gaseous RuBr2 was studied in r2SCAN-D4//PBE0-D3(BJ) (remark: spin-orbit coupling is treated only roughly), where its energy of the broken-symmetry triplet relative to the quintet equals 71.8 kJ/mol. a single Ir atom on free-standing 1H-MoS2 monolayer with a double O_S substitution at one S column was studied in r2SCAN+rVV10 (remark: this method missed its lab check), where its saddle-point energy for permeation relative to the free atom equals 0.38 eV, its transition-state energy for passing through the sheet, relative to bulk Ir equals 7.96 eV and its energy difference between the penetration transition state and an adatom on the pristine sheet, positive if the transition state is higher equals 3.58 eV. Within transition-state theory on ωB97M-V//r2SCAN+rVV10, the reaction O-[C6H15Si]* + Hf(NMe2)4 → O-Hf(NMe2)3* + [C6H15Si]NMe2 (Hf(NMe2)4 = tetrakis(dimethylamido)hafnium) at a full inhibitor layer of butyl(dimethylamino)dimethylsilane (bound by SiMe2(nBu)(NMe2) + H* → SiC6H15* + C2H7N; 2.1 per nm²) on a-SiO2 with a surface OH coverage of 4.1 per nm² (at a gas pressure of 10 Pa, in a 1.45 nm² simulation cell) (remark: not checked against measurements; from a constrained structure, not a true saddle; one patch of a glass that a learned potential made; the separated products may be too high; the slab has a lower form; the true top may be higher; with estimated vibrations) is found to have a log10 of the net rate per site in s⁻¹ at 150 °C, for this reaction in the absence of competing ones of -15.1, a log10 of the net rate per site in s⁻¹ at 250 °C, for this reaction in the absence of competing ones of -13.2 and a log10 of the net rate per site in s⁻¹ at 350 °C, for this reaction in the absence of competing ones of -11.9. Within ωB97M-V//ωB97X-D3(BJ), the gas-phase dissociation TiCl2(OEt) → TiCl2 + OEt (remark: not checked against measurements; unsure, as CCSD(T) disagrees; a structure keeps a stray imaginary mode) is found to have a bond cleavage energy at 0 K of 4.41 eV. gaseous Rh(C5Me5)(CO) (name: carbonyl(pentamethylcyclopentadienyl)rhodium) was studied in PBE0-D3(BJ)//ωB97X-D3(BJ) (remark: a ground state's spin is unsure), where its electronic energy difference (triplet minus singlet) equals 0.04 eV. Pt(MeCp)Me3 adsorbed on fluorinated wurtzite ZnO(10-10), with 11.9 F per nm² (adsorbed without dissociation, 0.75/nm²) was studied in HSE06-D3//r2SCAN+rVV10 (remark: not checked against measurements; the surface is metastable, as it has a lower form; a bond of the surface opens), where its electronic adsorption energy ΔE_ads, exothermic negative equals -0.95 eV. Within binary-encounter-Bethe (BEB) theory on Hartree-Fock orbitals with an ωB97M-V threshold, gaseous SiCl(OH) (name: chloro(hydroxo)silicon) (remark: not checked against measurements) is found to have a total electron ionization (EI) cross-section maximum of 7.76 Å² and an electron energy at the ionization cross section maximum of 72 eV. the fragmentation of the Si(CH3)2(OC(CH3)(CHC(CH3)(O))) adsorbate into surface-bound Si(CH3)(OC(CH3)(CHC(CH3)(O))) and CH3 species on the iridium (111) surface was studied in r2SCAN+rVV10//rev-vdW-DF2 (remark: the same calculation in rev-vdW-DF2 missed its lab check), where its activation energy from the adsorbed reactant equals 0.15 eV.